HfZr2CN2 [C2/m], (001) biaxial strain, ε = +1% by GGA-PBEsol => near-Fermi-level density of states (DOS, window half-width ≈ 0.4 eV) 0.277 states/eV per atom, strain-induced change in total energy 3.756 meV per atom, average in-plane stress (tensile positive) 5.093 GPa
tin cadmium oxide Sn5Cd3O8 [P4mm] by LDA+U => near-Fermi-level density of states (DOS, window half-width ≈ 0.4 eV) 0.243 states/eV per atom
antiperovskite Mn3PdN [Pm-3m], spins ferromagnetic by GGA-PBEsol => near-Fermi-level density of states (DOS, window half-width ≈ 0.4 eV) 0.902 states/eV per atom, spin polarization near the Fermi level 12.07 %, maximum site-projected spin moment 2.506 μ_B
zirconium niobium oxide Zr3Nb2O10 [C2/m] by GGA-PBEsol (remark: doubtful) => near-Fermi-level density of states (DOS, window half-width ≈ 0.4 eV) 0.482 states/eV per atom
HfZrTi2Ge4Si4 [C222], under uniaxial strain of +1.5% in the [010] direction by WC => near-Fermi-level density of states (DOS, window half-width ≈ 0.4 eV) 0.376 states/eV per atom
CoCrO4 [Cmcm], +2.4% biaxial strain in the (010) plane by GGA-PBEsol (remark: doubtful) => near-Fermi-level density of states (DOS, window half-width ≈ 0.4 eV) 0.658 states/eV per atom
Li-Cd-Ag-Sn compound Li5CdAg6Sn4 [Fmm2], under uniaxial strain of -2% in the [001] direction by GGA-PBE => near-Fermi-level density of states (DOS, window half-width ≈ 0.4 eV) 0.275 states/eV per atom, strain-induced change in total energy 1.440 meV per atom, longitudinal stress in uniaxial tension (+) or compression (−) -1.177 GPa
cobalt digermanide [Cmce] by AM05 => near-Fermi-level density of states (DOS, window half-width ≈ 0.4 eV) 0.408 states/eV per atom
In2B4N5P [P3m1] by DFT-LDA => near-Fermi-level density of states (DOS, window half-width ≈ 0.4 eV) 0.322 states/eV per atom
Ti-Ru-Al compound Ti3Ru8Al [R3m] by revPBE => near-Fermi-level density of states (DOS, window half-width ≈ 0.4 eV) 1.114 states/eV per atom
Pt-Ni-Cu-Al compound PtNi4CuAl6 [Pm], under uniaxial strain of +1.5% in the [010] direction by AM05 => near-Fermi-level density of states (DOS, window half-width ≈ 0.4 eV) 0.330 states/eV per atom
Mn-Fe-Co-Ni compound MnFe2Co4Ni5 [Pmmm], pressure: 12 GPa by AM05 => near-Fermi-level density of states (DOS, window half-width ≈ 0.4 eV) 1.083 states/eV per atom, spin polarization near the Fermi level -6.54 %, maximum site-projected spin moment 2.611 μ_B
aluminum sulfide Al6S7 [P2_1/m], pressure: 6 GPa by GGA-PBEsol => near-Fermi-level density of states (DOS, window half-width ≈ 0.4 eV) 0.116 states/eV per atom
WMo3SeTe7 [Pm] by PBE+D3(BJ) => near-Fermi-level density of states (DOS, window half-width ≈ 0.4 eV) 0.344 states/eV per atom
zirconium niobium carbide ZrNb5C6 [C2/m] by r²SCAN => near-Fermi-level density of states (DOS, window half-width ≈ 0.4 eV) 0.338 states/eV per atom
tantalum molybdenum rhenium sulfide TaMo2ReS8 [P-6m2] by DFT-LDA => near-Fermi-level density of states (DOS, window half-width ≈ 0.4 eV) 0.387 states/eV per atom
aluminum sulfide Al3S4 [Fd-3m], [001], [110] shear strain component = +2.25% by GGA-PBEsol => near-Fermi-level density of states (DOS, window half-width ≈ 0.4 eV) 0.231 states/eV per atom, strain-induced change in total energy 0.835 meV per atom, τ 0.667 GPa
carborundum [Cc] by GGA-PBEsol => near-Fermi-level density of states (DOS, window half-width ≈ 0.4 eV) 0.041 states/eV per atom
ordered Si1.5Ge0.5C [Pmm2] by SCAN => near-Fermi-level density of states (DOS, window half-width ≈ 0.4 eV) 0.127 states/eV per atom
hafnium zirconium titanium silicide HfZrTi2Si8 [Cm], +1% biaxial strain parallel to (001), zero out-of-plane strain by GGA-PBE => near-Fermi-level density of states (DOS, window half-width ≈ 0.4 eV) 0.293 states/eV per atom, strain-induced change in total energy 3.270 meV per atom, average in-plane stress (tensile positive) 3.426 GPa
ordered W0.25Mo0.75N [P6_3mc] by r2SCAN+SOC => near-Fermi-level density of states (DOS, window half-width ≈ 0.4 eV) 0.369 states/eV per atom
Ta5HfC3Si3 [Cm], (001) biaxial strain, ε = -2% by GGA-PBEsol => near-Fermi-level density of states (DOS, window half-width ≈ 0.4 eV) 0.402 states/eV per atom, strain-induced change in total energy 13.09 meV per atom, average in-plane stress (tensile positive) -7.874 GPa
Ti3CN2 [C2/m] by GGA-PBEsol => near-Fermi-level density of states (DOS, window half-width ≈ 0.4 eV) 0.346 states/eV per atom
Nb-Al compound NbAl12 [Im-3] by revTPSS => near-Fermi-level density of states (DOS, window half-width ≈ 0.4 eV) 0.465 states/eV per atom
Ta-W-Ru compound Ta2WRu9 [P4/mmm] by GGA-PBE => near-Fermi-level density of states (DOS, window half-width ≈ 0.4 eV) 1.010 states/eV per atom
hafnium tantalum vanadium carbide Hf2Ta3V2C7 [R3m] by SCAN => near-Fermi-level density of states (DOS, window half-width ≈ 0.4 eV) 0.327 states/eV per atom
chromium disulfide [Fd-3m], initial symmetry R-3m by rev-vdW-DF2 => near-Fermi-level density of states (DOS, window half-width ≈ 0.4 eV) 0.690 states/eV per atom, spin polarization near the Fermi level 79.14 %, maximum site-projected spin moment 2.266 μ_B, E − E_1T 28.07 meV per atom
TiRu3O8 [P2/m], -2% biaxial strain in the (001) plane by GGA-PBEsol => near-Fermi-level density of states (DOS, window half-width ≈ 0.4 eV) 0.638 states/eV per atom, strain-induced change in total energy 7.397 meV per atom, average in-plane stress (tensile positive) -5.456 GPa
zirconium tungsten nitride ZrWN2 [P-6] by GGA-PBEsol => near-Fermi-level density of states (DOS, window half-width ≈ 0.4 eV) 0.157 states/eV per atom
HfZr2SiS8 [Pmm2] by GGA-PBE => near-Fermi-level density of states (DOS, window half-width ≈ 0.4 eV) 0.329 states/eV per atom
ordered WGe0.6Si1.4 [Fmm2], under uniaxial strain of +1% in the [100] direction by GGA-PBE => near-Fermi-level density of states (DOS, window half-width ≈ 0.4 eV) 0.175 states/eV per atom, strain-induced change in total energy 1.746 meV per atom, longitudinal stress in uniaxial tension (+) or compression (−) 4.017 GPa
Ta7WCN5 [Amm2] by GGA-PBE => near-Fermi-level density of states (DOS, window half-width ≈ 0.4 eV) 0.370 states/eV per atom